formula & space group & functional & computed VBM–CBM gap [eV] \\
\hline
KLiS & P4/nmm, no. 129 & HSE06 & 4.16 \\